Simulation summary

| Crystal | Symmetry | System | Theory | Remark | Result |
|---|---|---|---|---|---|
| K<sub>4</sub>B<sub>10</sub>O<sub>15</sub>(OH)<sub>4</sub> | C2/c, No. 15 | Be replacing B, at (0.04, 0.34, 0.83), Wyckoff 8f | r²SCAN with HSE06 band edges | further charges may be stable | charge-state transition level (0/-) referenced to the VBM 1.78 eV; charge-state transition level (0/-) under the CBM 5.23 eV |
| CaMg(AsO4)F | C2/c | F vacancy | DFT-HSE06 | - | charge-state transition level (+/-) referenced to the VBM 4.23 eV; charge-state transition level (+/-) under the CBM 2.09 eV |
| Hg<sub>2</sub>(AsO<sub>4</sub>)F | C2/c, No. 15 | Si replacing As | DD-RSH-CAM | further charges may be stable | charge-state transition level (0/-) referenced to the VBM 1.56 eV; charge-state transition level (0/-) under the CBM 2.19 eV |
| CaCuP | P6<sub>3</sub>/mmc, No. 194 | P self-interstitial | DFT-HSE06 | further charges may be stable | charge-state transition level (0/-) referenced to the VBM 0.01 eV; charge-state transition level (0/-) under the CBM 0.40 eV |
| RbLiHfS<sub>3</sub> | Cmcm, No. 63 | Rb vacancy | DFT-HSE06 | further charges may be stable | charge-state transition level (0/-) referenced to the VBM 0.01 eV; charge-state transition level (0/-) under the CBM 2.50 eV |
| LaInS<sub>3</sub> | Pnma, No. 62 | La-on-In antisite | DD-RSH-CAM | - | charge-state transition level (2+/+) referenced to the VBM 0.29 eV; charge-state transition level (2+/+) under the CBM 1.67 eV; charge-state transition level (+/0) referenced to the VBM 0.33 eV; charge-state transition level (+/0) under the CBM 1.63 eV |
| CaAs<sub>2</sub>O<sub>6</sub> | P-31m, No. 162 | Si replacing As | DFT-HSE06 | further charges may be stable | charge-state transition level (0/-) referenced to the VBM 1.28 eV; charge-state transition level (0/-) under the CBM 4.43 eV |
| K<sub>3</sub>Ag<sub>3</sub>As<sub>2</sub> | R-3m, No. 166 | Mn replacing Ag | r²SCAN+rVV10 with HSE06 band edges | - | charge-state transition level (+/0) referenced to the VBM 0.89 eV; charge-state transition level (+/0) under the CBM 0.75 eV |